Computed values

Crystal  Space group  System  Theory  Remark  γ_surf [J m-2]
arsenopyrite-type FeAsTe(001) slab  -  11.2 Å thick film  SevenNet-l3i5 (machine-learned potential)  -  0.79
barium hafnium phosphide BaHfP₂  #166  (112̄0) face, 9.7 Å thick film  HSE06  doubtful: it includes the strain energy of another functional's geometry  0.88
Co-Pt-Ni compound Co₃Pt₄Ni  #139  (100) face, 5.7 Å thick film  r2SCAN  -  2.19
TaVB4  P6/mmm  (11-20) surface, 4.6 Å film  PBEsol  -  3.31
Ir-Cu compound IrCu₂  #164  (0001) face, 6.3 Å thick film  WC  doubtful: it includes the strain energy of another functional's geometry  1.95
ScZrIn  P63/mmc  (10-10) surface, 8.6 Å film  PET-OMat-S (machine-learned potential)  -  1.28
Ti-Mo-Ru compound Ti₅MoRu₄  #123  (101) face, 12.0 Å thick film  HSE06  doubtful: it includes the strain energy of another functional's geometry  3.03
Ag2Te2Se  C2/m  (100) surface, 3.5 Å film  vdW-DF2  doubtful: it includes the strain energy of another functional's geometry  0.26
corundum-type Ga₂O₃(0001) slab  -  4.5 Å thick film  PBEsol+D3  doubtful: it includes the strain energy of another functional's geometry  1.76
lithium chloride LiCl  #136  (101) face, 10.1 Å thick film  LDA  doubtful: it includes the strain energy of another functional's geometry  0.30
Rh-Ni-Zn compound RhNiZn₂  #225  (110) face, 8.2 Å thick film  r2SCAN+rVV10  doubtful: it includes the strain energy of another functional's geometry  2.08
Ti-Ga-Sn compound Ti₄Ga₅Sn  #83  (110) face, 13.4 Å thick film  HSE06  doubtful: it includes the strain energy of another functional's geometry  2.02
scandium gold germanide Sc₄Au₃Ge  #166  (101̄0) face, 4.1 Å thick film  r2SCAN+SOC  doubtful: it includes the strain energy of another functional's geometry  1.29
Hf-Sn compound Hf₈Sn  #139  (100) face, 18.9 Å thick film  PET-OMAD-S (machine-learned potential)  -  2.06
platinum nickel fluoride PtNiF₂  #166  (112̄0) face, 4.2 Å thick film  PBEsol  -  0.98
Ti-Co compound Ti₂Co  #140  (100) face, 8.7 Å thick film  HSE06  doubtful: it includes the strain energy of another functional's geometry  2.31